[r2SCAN+D3(BJ)] Ta₂Te₂Se in C2/m, No. 12: calculated band gap Eg = 0.0 eV
[r2SCAN meta-GGA] Mg2Pd4AuBi in R-3m, (11-20) surface, 9.1 Å film: mean nearest-neighbour distance = 2.699 Å, film thickness t from the outermost nuclear positions = 7.668 Å, shortest interatomic distance = 2.650 Å
[SOGGA] half-Heusler ErAuSn in F4̄3m, No. 216: density of states within about 0.4 eV of the Fermi energy = 1.885 states/eV per atom, spin polarization ratio near the Fermi energy = -82.45 %, largest atomic spin magnetic moment = 2.585 μ_B
[DFT-LDA] UFe₄Sn₂ (100) surface in P4₂/mnm, No. 136, 10.6 Å film: work function = 4.3 eV
[HSE06 hybrid DFT] h-TiAl₂, molybdenum-for-aluminum substitution (MoAl) (site 1 of 3), 1 in 24 (remark: doubtful: it includes the strain energy of another functional's geometry): substitutional energy = 0.6 eV
[HSE06 hybrid DFT] ordered Mg₀.₂Cd₀.₈O (001) surface in I4/m, No. 87, 4.6 Å film: mean nearest-neighbour distance = 2.202 Å, film thickness t from the outermost nuclear positions = 2.325 Å, shortest interatomic distance = 2.083 Å
[HSE06 hybrid DFT] Zn₆Se₅Te in P31m, No. 157: lattice parameter along the a axis = 7.060 Å, lattice parameter c = 6.688 Å, mass density = 5.261 g/cm³, mean nearest-neighbour distance = 2.483 Å, shortest interatomic distance = 2.458 Å
[HSE06 hybrid DFT] WMo₃SSe₇ in Pm, No. 6, antimony-for-molybdenum substitution (SbMo) (site 1 of 3), 1 in 12 (remark: doubtful: it includes the strain energy of another functional's geometry): substitutional energy = 5.0 eV
[HISS] Ta₅W (110) surface in P4/mmm, No. 123, 6.9 Å film: density of states within about 0.2 eV of the Fermi energy = 0.892 states/eV per atom
[r2SCAN meta-GGA] RhPd₂Cu₅ in I4/mmm, No. 139: density of states within about 0.4 eV of the Fermi energy = 0.865 states/eV per atom
[r2SCAN meta-GGA] TlFeSe₂ (100) surface in C2/m, No. 12, 15.4 Å film (remark: not the ground state; doubtful): calculated band gap Eg = 0.0 eV [measured: bulk TlFeSe2 (C2/m): band gap 0.68 eV (electrical conductivity vs temperature)]
[revPBE0] ilmenite-type ZnGeO₃, platinum-for-germanium substitution (PtGe), 1 in 8: calculated largest energy gap near the Fermi level = 4.465 eV, calculated highest occupied to lowest unoccupied eigenvalue gap = 4.465 eV